When WMoBeB (space group Amm2, #38) is calculated with DFT-r2SCAN, the Re(ε) at 633 nm is 2.8 and the imaginary dielectric function ε_2(633 nm) is 17.

When YBiI₆ (space group C2, #5) is calculated with r²SCAN+rVV10, the Y–I nearest-neighbor distance is 3.03 Å and the Bi–I nearest-neighbor distance is 3.08 Å.

When Ba₂NiRhBi₄ (space group Amm2, #38) is calculated with r²SCAN+rVV10, the mean Ba Bader volume is 28.3 Å3, the mean Ni Bader volume is 17.2 Å3, the mean Rh Bader volume is 23.0 Å3 and the mean Bi Bader volume is 33.8 Å3.

We ran DFT-r2SCAN on CuNiSe2 (space group P-1) (remark: metallic, and in good metals electrons carry most of the heat) and found that its Pugh's ratio B/G is 2.19, its longitudinal elastic wave velocity (v_l) is 3.99 km s⁻¹, its v_t is 2.12 km s⁻¹, its average acoustic velocity is 2.37 km s⁻¹, its Debye temperature θ_D is 270 K and its minimum lattice thermal conductivity is 0.67 W/(m K).

We ran r²SCAN+U+rVV10 on MgMn(OH)₂Cl₂ (space group P3m1, #156) and found that its electron DOS mass m_de is 0.41 m_e, its 300 K effective density of conduction-band states N_C is 6.6e+18 cm⁻³, its energy separation to the next conduction band of the same spin is 0.75 eV, its effective hole mass is 9.4 m_e, its density of states effective mass of holes is 8.7 m_e and its effective density of states for holes at room temperature is 6.4e+20 cm⁻³.

We ran DFT-r2SCAN on CaCuSb (space group P6₃/mmc, #194) and found that its ħω_p is 0.39 eV, its RMS Fermi velocity is 2.75 ×10⁵ m/s, its minimum unscreened plasma frequency is 0.23 eV, its maximum plasma frequency is 0.44 eV and its product of bulk resistivity and mean free path (ρ_0λ) along the optimal axis is 897 ×10⁻¹⁶ Ω m².

When Fe₃(HPO₄)₄·4H₂O (space group P2₁/c, #14) is calculated with r²SCAN+U, the single-crystal elastic constant C11 is 120 GPa, the single-crystal elastic constant C12 is 39.9 GPa, the single-crystal elastic constant C13 is 30.8 GPa, the single-crystal elastic constant C22 is 96.5 GPa, the single-crystal elastic constant C23 is 20.5 GPa and the single-crystal elastic constant C33 is 102 GPa.

We ran DFT-r2SCAN on W2AlB2 (space group P4/mbm) and found that its maximum ρλ over the transport axes is 17.9 ×10⁻¹⁶ Ω m².